Calculations on Hf3VS8 (space group P2/m) (+2% uniaxial strain along [010]) with PBE+D3(BJ) yield a density of states within about 0.4 eV of the Fermi level of 0.299 states/eV per atom, a spin polarisation near the Fermi level of 79.18 %, a largest spin moment on one atom of 1.092 μB, an energy relative to the unstrained cell of 3.246 meV/atom and a uniaxial stress, positive in tension of 2.372 GPa.

With r²SCAN, we obtain for Cd<sub>2</sub>Al<sub>3</sub>GaS<sub>8</sub> (space group C2) (ε<sub>biax</sub> = +4.5% in the (010) plane, all other strains zero) a mean distance to the nearest neighbour of 2.327 Å, a shortest distance from Cd to its first shell of neighbours of 2.615 Å and a longest distance from Cd to its first shell of neighbours of 2.619 Å.

Calculations on Ba<sub>2</sub>CaAs<sub>2</sub> (space group Cmc2<sub>1</sub>) ((001)-plane biaxial strain: +1.2%) with PBEsol yield a volume of 35 Å³/atom.

With r²SCAN, we obtain for VSnSe4 (space group P-3m1) (remark: doubtful: it includes the strain energy of another functional's geometry) a formation energy of -0.6 eV/atom.

In the lab, Ga2Se3 (phase not stated) at ambient pressure shows a band gap of 2.0 eV. With HSE06@PBE, we obtain for Ga2Se3 (space group P6122) (at 4.5 GPa) a calculated band gap of 2.0 eV.

With PBE, we obtain for PdPtSe<sub>2</sub> (space group P-3m1) a volume of 19 Å³/atom.

Calculations on Fe<sub>6</sub>Co<sub>5</sub>Ni (space group Pmmm) with EAM (force field) yield a lowest optical phonon at the zone centre (negative if imaginary) of 101.1 cm⁻¹.

Calculations on Ta<sub>2</sub>W (space group Fmmm) (+1.5% [100] uniaxial strain) with LDA yield a density of states within about 0.2 eV of the Fermi level of 0.859 states/eV per atom, a mean Fermi velocity of 5.987 10⁵ m/s, an energy relative to the unstrained cell of 2.910 meV/atom and a uniaxial stress, positive in tension of 3.693 GPa.